Simulation summary

Compound	Space group	Case	Functional	Remark	Result
beta-silicon nitride	-	Si-site Au, total spin moment of 0 μB in the -1 charge state and 1 μB in the -2 charge state, with a metastable structure in the -2 charge state	DD-r2SCAN	the spin is unsure; a lower electronic state was found; such values missed their lab check	vertical photoluminescence energy for electron capture at charge -1 3.46 eV; E_opt (vertical), electron photoionization to the conduction band from charge -2 5.11 eV; vertical emission energy for radiative capture of a hole by the defect in charge state -2 1.84 eV; E_opt (vertical), hole photoionization to the valence band from charge -1 3.49 eV
α-quartz SiO2	P3221	C on O's site, net spin 0 μB at charge +2 and 1 μB at charge +1	HSE06	one charge is never the lowest (negative U); such energies were too low in their lab check	vertical photoluminescence energy for electron capture at charge +2 4.01 eV; E_opt (vertical), electron photoionization to the conduction band from charge +1 7.10 eV; vertical emission energy for radiative capture of a hole by the defect in charge state +1 0.72 eV; E_opt (vertical), hole photoionization to the valence band from charge +2 3.81 eV
β-Ga2O3	C2/m	Tc on Ga's site, on the Ga site with 4 O neighbours at a mean 1.84 Å, net spin 1 μB at charge +3 and 2 μB at charge +2, in a metastable form at charge +2	HISS	the host also self-traps holes; such values missed their lab check	vertical emission energy for radiative capture of a hole by the defect in charge state +2 0.14 eV; E_opt (vertical), hole photoionization to the valence band from charge +3 2.59 eV
monoclinic hafnium dioxide	No. 14	Hf-site Sr adjacent to H in an interstitial position, total magnetic moment 1 μB for q = -2 and 0 μB for q = -3	HISS	one charge is never the lowest (negative U); the pair isn't bound at some charges; such values missed their lab check	vertical photoluminescence energy for electron capture at charge -2 0.82 eV; E_opt (vertical), electron photoionization to the conduction band from charge -3 5.02 eV
4H-silicon carbide	-	C-site O, k-type C site, M = 1 μB (q = +1), M = 0 μB (q = 0), metastable structure at q = +1	HSE06	such energies were too low in their lab check	vertical photoluminescence energy for electron capture at charge +1 0.39 eV; E_opt (vertical), electron photoionization to the conduction band from charge 0 2.31 eV; vertical emission energy for radiative capture of a hole by the defect in charge state 0 0.83 eV; E_opt (vertical), hole photoionization to the valence band from charge +1 2.75 eV
monoclinic zirconium oxide	-	O-site Te, O sublattice position coordinated by 3 Zr atoms, mean separation 2.09 Å, total spin magnetization 1 μB (charge state +3), 0 μB (charge state +2), metastable state of the +3 defect	HSE06	it has rearranged away from the named sites; one charge is never the lowest (negative U); such energies were too low in their lab check	vertical photoluminescence energy for electron capture at charge +3 2.34 eV; E_opt (vertical), electron photoionization to the conduction band from charge +2 4.21 eV
silicon	-	Mg substitutional, total magnetic moment 2 μB for q = 0 and 1 μB for q = -1	HISS	the spin is unsure; such values missed their lab check	vertical photoluminescence energy for electron capture at charge 0 0.62 eV; E_opt (vertical), electron photoionization to the conduction band from charge -1 0.96 eV; vertical emission energy for radiative capture of a hole by the defect in charge state -1 0.46 eV; E_opt (vertical), hole photoionization to the valence band from charge 0 0.79 eV
zinc-blende SiGe	-	Si-site Hg, chemically ordered alloy, total spin moment of 2 μ_B in the 0 charge state and 1 μ_B in the -1 charge state	HISS	the spin is unsure; such values missed their lab check	vertical photoluminescence energy for electron capture at charge 0 0.75 eV; E_opt (vertical), electron photoionization to the conduction band from charge -1 1.03 eV; vertical emission energy for radiative capture of a hole by the defect in charge state -1 0.32 eV; E_opt (vertical), hole photoionization to the valence band from charge 0 0.60 eV
gallium(III) nitride	-	Ga-site Nb, total magnetic moment 1 μB for q = +1 and 2 μB for q = 0	HISS	such values missed their lab check	vertical photoluminescence energy for electron capture at charge +1 0.08 eV; E_opt (vertical), electron photoionization to the conduction band from charge 0 1.48 eV; vertical emission energy for radiative capture of a hole by the defect in charge state 0 2.58 eV; E_opt (vertical), hole photoionization to the valence band from charge +1 3.98 eV
diamond (carbon)	-	Mo substitutional, total magnetic moment 2 μB for q = 0 and 1 μB for q = -1	r2SCAN	such energies were too low in their lab check	vertical photoluminescence energy for electron capture at charge 0 0.79 eV; E_opt (vertical), electron photoionization to the conduction band from charge -1 0.85 eV; vertical emission energy for radiative capture of a hole by the defect in charge state -1 3.51 eV; E_opt (vertical), hole photoionization to the valence band from charge 0 3.57 eV
HfZrO4	Pc	Pt on Hf's site, net spin 1 μB at charge -5 and 0 μB at charge -6	DD-r2SCAN	it has rearranged away from the named sites; one charge is never the lowest (negative U); an unsure charge correction; the host also self-traps holes; such values missed their lab check	vertical emission energy for radiative capture of a hole by the defect in charge state -6 3.55 eV; E_opt (vertical), hole photoionization to the valence band from charge -5 5.72 eV
wurtzite AlN	P63mc	Si on N's site, net spin 1 μB at charge 0 and 0 μB at charge -1	r2SCAN	such energies were too low in their lab check	vertical photoluminescence energy for electron capture at charge 0 1.78 eV; E_opt (vertical), electron photoionization to the conduction band from charge -1 3.13 eV; vertical emission energy for radiative capture of a hole by the defect in charge state -1 1.77 eV; E_opt (vertical), hole photoionization to the valence band from charge 0 3.13 eV